Simulation summary

r²SCAN+rVV10 gives the (010) CrSiO5 surface in Cmc2_1 (spin polarisation off) a surface energy of 0.2 J/m^2.
HSE06 hybrid DFT gives Hf2ON2 in P3m1 a calculated band gap Eg of 3.7 eV.
VASP (PBE) predicts that the silicon face of cubic (3C) SiC(111) with fluorine on two thirds of the sites and OH on the rest (remark: counted from the hydrogen-terminated face) has a surface stress change Δτ of -0.120 N/m.
RPBE predicts that the (001) InRh2Ge surface in Pmmn has a hydrogen adsorption energy calculated with the RPBE functional of -0.22 eV, a ΔE_CH3* (RPBE) of 0.74 eV and a RPBE adsorption energy of H relative to that of CH3 of -0.96 eV.
r2SCAN meta-GGA predicts that YCuSe2 in P21/c has a net magnetization of 0.0 μB per atom.
r²SCAN+rVV10 predicts that Ga2Be2S5 in P-4 has an average volume per atom of 18 Å^3/atom.
PBEsol against the same mixture predicts that Si2(CN2)N2 in Aea2 (compare: mixture) has a formation energy with respect to competing phases (PBEsol) of 86 meV/atom.
r2SCAN meta-GGA gives BeSr3O3Te in P6_3/mmc an average volume per atom of 22 Å^3/atom.
r²SCAN+rVV10 predicts that the (101) surface of γ''-NbNi3 in I4/mmm (no spin) has a surface energy of 3.3 J/m^2.
the learned potential PET-MAD (on structures that it relaxed and DFT didn't) gives HfLi2TeO6 in R3 (ion: Li, by: vacancy) a lithium vacancy migration energy Em (machine-learning interatomic potential) of 1.42 eV and a 3D percolation barrier for lithium vacancy hopping, computed with a machine-learning force field (MLFF) of 1.49 eV.
r²SCAN+D4 predicts that ZnBiO2Cl in P4/nmm has a density ρ of 5.53 g/cm^3, a decomposition energy ΔEd (compound minus competing phases) of 383 meV/atom and a DOS at the Fermi level of 0.28 per eV per atom.
r²SCAN+rVV10 gives Li3SrAlS4 in I222 a formation energy of -1.6 eV/atom.